First-principles data

formula	symmetry	system	theory	remark	result
clean Si(001)-2×1	-	band of the symmetric Ge-H stretch of GeH2 bonded to Ge (one mode per cell) at the reacting site after the step Ge2H6(g) → Ge2H5* + H* (at neighbouring atoms of two dimers in one row (bare Si and bare Ge)), 2.4 nm² cell	rev-vdW-DF2	the product may have lower forms	harmonic wavenumber 2053 cm^-1
Ni(CH2CHCH2)2 adsorbate on Si-terminated NiSi2(111) bearing 7.8 Cl atoms nm⁻²	-	1.15 nm² of surface per periodic cell	RPBE//rev-vdW-DF2	a rough estimate, and no saddle; the path's top lies elsewhere	energy for the molecule to squeeze through the adlayer, with the gas-phase molecule as zero 3.58 eV
niobium trialuminide	I4/mmm, no. 139	Cu diffusing by the vacancy mechanism, replacing aluminum, with an aluminum-site vacancy as its partner	optB86b-vdW on r²SCAN geometries	not checked against measurements; activation energies built on it missed their lab check	activation energy for migration within the (001) plane 1.41 eV; upper bound on the barrier to 3D long-range migration, Em 1.41 eV; highest saddle-point energy for solute jumps, relative to the most stable solute–vacancy pair 1.41 eV
initially bare monoclinic WO3(001), after replacing 1.8 O per nm² by 2 Cl each	-	reaction O(surface) + Cl2(g) → 2 Cl(surface) + 1/2 O2(g), 1.08 nm² cell	RPBE//r²SCAN+rVV10	not checked against measurements	cumulative average reaction energy up to this coverage, starting from zero 0.93 eV
bixbyite diindium trioxide	-	Mg_In–Zn_In center, charge 0, on the In site with 6 O at 2.13 to 2.23 Å, atom: O with 1 O at 1.52 Å, 1 Mg at 2.05 Å and 2 In at 2.37 to 2.39 Å, 2.1 Å from the defect	DFT-r2SCAN	-	O Bader charge q (ground state) -0.76 e; Δq_Bader(O) relative to the pristine bulk 0.53 e
exchange reaction IrCl(CO)3(g) + AlI3(g) → IrI(CO)3(g) + AlClI2(g)	-	-	collision theory for hard spheres 5 Å across	not checked against measurements; no saddle was found, and the real rate may be far lower; one step's saddle wasn't found in DFT	log10 of an upper bound on the high-pressure-limit rate coefficient in cm³ molecule⁻¹ s⁻¹ at 100 °C -9.8; log10 of an upper bound on the high-pressure-limit rate coefficient in cm³ molecule⁻¹ s⁻¹ at 200 °C -9.7; log10 of an upper bound on the high-pressure-limit rate coefficient in cm³ molecule⁻¹ s⁻¹ at 300 °C -9.7; log10 of an upper bound on the high-pressure-limit rate coefficient in cm³ molecule⁻¹ s⁻¹ at 400 °C -9.7
gaseous Ti(NEt2)2	-	name: bis(diethylamido)titanium	G0W0@ωB97X-D3(BJ)//ωB97X-D3(BJ)	not checked against measurements	ionization energy of occupied level 19, counted from the highest, degenerate levels grouped 24.1 eV; ionization energy of occupied level 20, counted from the highest, degenerate levels grouped 26.9 eV
wurtzite AlN	P63mc	Zn on Al's site next to Zr on Al's site, charge -1, spin 1/2, about Cs symmetry, nucleus: N with 3 Al at 1.84 to 1.87 Å and 1 Zr at 2.13 Å, 2.13 Å from the atom with the most spin, mean of 2 alike	DD-PBE0 on HSE06 geometries	-	isotropic ¹⁴N hfcc -1.17 MHz; dipolar hyperfine coupling T of ¹⁴N (A∥ = A_iso + 2T) 1.67 MHz; CQ(¹⁴N) -0.73 MHz; Voronoi atomic spin population ρ 0.047 electrons
gas-phase protolysis Co(tmeda)Cl2 + (CH3)3CNH2 → Co((CH3)3CNH)(tmeda)Cl + HCl	-	tmeda: tetramethylethylenediamine	ωB97M-V//ωB97X-D3(BJ)	this method missed its lab check on transition metals' reaction enthalpies	ΔrH(298 K) 128.8 kJ/mol; reaction Gibbs free energy (T = 100 °C, p = 1 bar) 141.1 kJ/mol; reaction Gibbs free energy (T = 200 °C, p = 1 bar) 145.0 kJ/mol; reaction Gibbs free energy (T = 300 °C, p = 1 bar) 148.8 kJ/mol; reaction Gibbs free energy (T = 400 °C, p = 1 bar) 152.6 kJ/mol
the reaction MoF6* → MoF5* + F* on Mo(110) precovered with 10.7 F per nm²	-	1.12 nm² cell	harmonic transition-state theory on r²SCAN+rVV10//rev-vdW-DF2	the same calculation in rev-vdW-DF2 missed its lab check on clean surfaces' barriers; the layer rearranges into a higher form than its reference, and a lower one may exist; an adsorbed state may be short-lived; it may split as it lands; the layer has a lower arrangement that the search missed; DFT didn't follow the whole path	log10(k_rev/s⁻¹) at 300 °C, per site at unit coverages 1.0
periclase (magnesium monoxide)	-	Co_Mg defect, overall spin moment 1 μB when the defect charge is +2, 0 μB when it is +1	DFT-r2SCAN	the spin is unsure; a lower electronic state was found; this method missed its lab check	(2+/+) CTL above the VBM 0.09 eV; (2+/+) CTL below the CBM 5.61 eV
bare Ge(100), with buckled dimers (p(2×2))	-	C atom (in CH2; bonded to 2 H, and to 2 Ge of the surface) of reacted CH2 (inserted into a surface Ge-Ge bond), coverage 0.78 per nm²	PBEsol ΔSCF on r²SCAN+rVV10 geometries	other products may be lower	EB(C 1s) (adsorbate-free surface E_vac = 0, calibrated to one experimental line) 288.40 eV
bare W(110)	-	reaction O2 → O* + O* (dissociative adsorption), 1.13 nm² cell	RPBE//r²SCAN+rVV10	not checked against measurements	overall reaction energy, from the separated reactants to the product -6.63 eV; reaction energy ΔE, separated reactants → product, at the most favorable site found -7.54 eV
clean Rh(111) surface	-	C atom (bonded to 3 H and N; one of 6 alike) of intact adsorbed Al(NMe2)3, 1.01 nm⁻² coverage	PBEsol ΔSCF on r²SCAN+rVV10 geometries	its lab check passed, but had no case like this	BE(C 1s) relative to the Fermi edge with single-line experimental calibration 285.25 eV
rutile germanium(IV) oxide	-	Al_Ge–N_O center, charge +1, spin 1/2, about C1 symmetry, nucleus: Ge with 5 O at 1.84 to 1.92 Å and 1 N at 1.94 Å, 1.94 Å from the atom with the most spin	DFT-HSE06	this charge is never the stable one; the sign means little, as η is near 1	CQ(⁷³Ge) -24.0 MHz; EFG asymmetry (Vxx − Vyy)/Vzz 0.99
one Mo adatom on 0.25 ML I/Ru(0001)	-	-	transition-state theory on PBEsol with r²SCAN+rVV10's prefactor	not checked against measurements; the added element's arrangement is assumed	single-path hopping rate in the most favorable direction at 25 °C 2200 s⁻¹; single-path hopping rate in the most favorable direction at 100 °C 160000 s⁻¹; single-path hopping rate in the most favorable direction at 250 °C 2e+07 s⁻¹; single-path hopping rate in the most favorable direction at 400 °C 2.9e+08 s⁻¹
gas-phase dissociative electron attachment e⁻ + La(vinyl)3 → La(vinyl)2 + C2H3⁻	-	-	B2GP-PLYP-D3(BJ)//ωB97X-D3(BJ)	not checked against measurements	reaction threshold energy from thermochemistry at 0 K 2.76 eV
ZrSiO4	I41/amd	vacancy of O next to a vacancy of Si, charge -3, spin 1/2, about Cs symmetry, nucleus: Si with 4 O at 1.62 Å, 3.65 Å from the atom with the most spin	DD-PBE0 on HSE06 geometries	-	Voronoi atomic spin population ρ 0.004 electrons
nickel monoaluminide	Pm-3m, no. 221	random substitution of nickel by molybdenum, c = 6.1/100 per lattice site, or 12% relative to Ni sites only	DFT-PBEsol	-	ρ_calc 6.16 g/cm^3; relative volume difference from the pristine crystal with the same number of sites (uncertain by 0.5 percentage points or more) 4.3 %
hafnium(IV) silicate	I4_1/amd, no. 141	Al_Si–Si_Hf center, charge -2, spin 1/2, about C1 symmetry, nucleus: Si with 3 O at 1.67 to 1.77 Å, part of the defect and with the most spin	r²SCAN on HSE06 geometries	-	Voronoi atomic spin population ρ 0.630 electrons
the aqueous cleavage of the Mo-O bond of MoO2(OH)-OMoO2OH (a cluster model of MoO3) by HF2⁻	-	4 further explicit waters, etchant at 1 mol/L, a path on which the metal first binds the new group	ωB97M-V/C-PCM//B3LYP-D4	this method missed its lab check; the change with temperature is unreliable; the metal has fewer neighbors than in many solids, so may react far more easily than its film; the metal may hold too few waters; ωB97M-V's barriers on metals are below measured ones; forms with a further bridge, which can be much lower, were left out	decadic logarithm of the Eyring–Polanyi rate per bond in s⁻¹ at 80 °C with etchant at 1 mol dm⁻³ 7.3
the transition state of the gas-phase abstraction Rh(EtCp)(CO)2 + O → Rh(cyclo[C(CH2CH2)CHCHCHCH])(CO)2 + OH	-	triplet path	ωB97X-D3(BJ)	-	imaginary frequency ν‡ (absolute value) 1761 cm^-1; d(Rh–O) of the additional bond between the reactants 2.34 Å; Mayer bond order of the extra rhodium–oxygen bond connecting the two reactant fragments 0.61; sum of Hirshfeld charges on the atoms of the first reactant 0.38 e; integrated spin density on the atoms of reactant 1 1.12
vanadium aluminium carbide	P6_3/mmc, no. 194	MAX phase, (10-10)[-12-10] shear, other stresses relaxed	DFT-r2SCAN	-	stored elastic energy under 1.4% shear deformation 0.9 meV atom⁻¹; stored elastic energy under 3.5% shear deformation 5.9 meV atom⁻¹; stored elastic energy under 7% shear deformation 23.2 meV atom⁻¹; stored elastic energy under 10.5% shear deformation 51.8 meV atom⁻¹; stored elastic energy under 14% shear deformation 91.6 meV atom⁻¹; stored elastic energy under 17.5% shear deformation 141.2 meV atom⁻¹
gaseous Nb(NtBu)F	-	name: (tert-butylimido)fluoroniobium	G0W0@ωB97X-D3(BJ)//ωB97X-D3(BJ)	not checked against measurements	ionization energy of occupied level 19, counted from the highest, degenerate levels grouped 26.5 eV; ionization energy of occupied level 20, counted from the highest, degenerate levels grouped 34.3 eV
α-cristobalite SiO2(101) with 4.9 single silanols per nm²	-	reaction O-H* + In(NMe2)3 → O-In(NMe2)2* + HNMe2 (first ligand exchange), 1.63 nm² cell	r²SCAN+rVV10	not checked against measurements; other bonds change too	energy of the separated products relative to the separated reactants -2.55 eV; net energy change for adsorption plus surface reaction, starting from separated reactants and excluding product desorption -3.55 eV; desorption energy E_des of the gaseous product 1.00 eV
amorphous InGaZnO4 generated with a cooling rate of 3 K/ps	-	O atom (neighbours Ga at 1.90 Å (which has 4 O), Zn at 1.96 Å (4 O), Ga at 1.97 Å (4 O), Zn at 2.12 Å (5 O); 3.67 Å from the defect) at interstitial H (charge -1; as H on metal; nearest metals Zn at 1.6 Å, Ga at 1.7 Å, Zn at 3.0 Å, Ga at 3.2 Å and In at 3.3 Å)	LAK on r²SCAN geometries	such values missed their lab check; a learned potential made the glass; usually not the lowest form at this charge	¹⁷O quadrupole coupling C_Q (eQV_zz/h) 2.27 MHz; electric-field-gradient (EFG) asymmetry η 0.16
molybdenum hemicarbide	Pbcn, no. 60	Fe diffusing by the vacancy mechanism, replacing molybdenum, paired with a molybdenum vacancy, axes a < c < b, rich limits from the pure elements or spontaneous vacancy formation, competing compounds not considered	RPBE on r²SCAN geometries	the same calculation in r2SCAN missed its lab check; diffusion in real samples may be far faster	Q with thermal equilibrium vacancies (Mo-rich limit) 4.86 eV; Q with thermal equilibrium vacancies (C-rich limit) 4.58 eV
Zr on the Hf sublattice at the (-111) twin boundary of monoclinic HfO2	-	charge state 0, single solute atom in a 1.32 nm² boundary cell	DFT-r2SCAN	not checked against measurements	Rice-Wang ΔW_sep per solute, most favorable free-surface site on either side of the fracture (< 0 embrittling) -0.01 eV; Δ(2γ_int), solute at its most stable site on either fracture surface 0.00 J m-2; surface segregation energy from a substitutional site in bulk HfO2, solute at its most stable site on either fracture surface (negative if bound) -0.12 eV
seventh intermediate in the aqueous cleavage of the Si-N bond of Si(NH2)2F-N(SiH3)2 (a cluster model of silicon nitride) by water (helped by NH3)	-	3 further explicit waters, etchant at 1 mol/L, associative path; at this point: adduct	ωB97M-V/SMD//B3LYP-D4	-	WBI(Si–N_leaving) 0.35; intrinsic atomic orbital partial charge on the central silicon atom 1.79 e; leaving-nitrogen IAO charge -1.08 e
copper solute at the Σ5 (310)[001] coincidence-site-lattice symmetric tilt boundary in bcc tantalum	-	area per solute atom of 1.04 nm²	DFT-PBEsol	the same calculation in r2SCAN missed its lab check	E_seg at the most favorable segregation site, relative to a substitutional site in bulk Ta (negative if bound) -0.83 eV
(0001)-oriented β-Si3N4 with 6.0 NH2 and 6.0 NH surface species per nm²	-	band of the N-C stretch of CH3 bonded to N (mixed with the C-C stretch of CH3 bonded to C; the 3rd highest in wavenumber of 3 such; 2 modes per cell) at the reacting site after the step N-H* + Hf(NEtMe)4 → N-Hf(NEtMe)3* + HNEtMe, cell covering 1.5 square nanometres	r²SCAN+rVV10	such values missed their lab check in r2SCAN+rVV10; the product may have lower forms	lowest harmonic frequency in the band 995 cm^-1; highest harmonic normal-mode frequency within the band 1006 cm^-1
Se on Si's site near the interface of pseudomorphic Si0.75Ge0.25 on Si(001)	-	2.0 Å into the Si from interface 1, at a site bonded to 4 Si	DFT-HSE06	one site in one model	total spin magnetization in charge state +2 0.00 μB; Se–Si bond length, the shortest bond of the Se atom, in charge state +2 2.500 Å; IAO charge of the Se atom, charge state +2 0.05 e